Computed values

Q: What does LDA give for ordered CdTe₀.₅Se₀.₅ (P-4m2) (remark: doubtful: it includes the strain energy of another functional's geometry)?
A: The enthalpy of mixing ΔH_mix from the F-43m end members CdTe and CdSe is 14.48 meV per atom.